Formula; Symmetry; Functional; Result
monoclinic C₁₂H₁₀Cu₂N₄O₈; P2₁/c; r²SCAN+rVV10; elastic tensor component C46 -3.3 GPa
monoclinic P₂Sr; P2₁/c; DFT (r2SCAN); elastic tensor component C46 -2.2 GPa
monoclinic Ca₄PtRh; C2/c; DFT (r2SCAN); "elastic tensor component C11 78.7 GPa; elastic tensor component C12 19.6 GPa; elastic tensor component C13 23.9 GPa; elastic tensor component C22 74.9 GPa; elastic tensor component C23 26.1 GPa; elastic tensor component C33 81.1 GPa"
RbCr5Te8; C2/m; r²SCAN+rVV10; "elastic tensor component C44 24.5 GPa; elastic tensor component C55 22.2 GPa; elastic tensor component C66 22.4 GPa; elastic tensor component C15 3.5 GPa; elastic tensor component C25 4.2 GPa; elastic tensor component C35 6.8 GPa"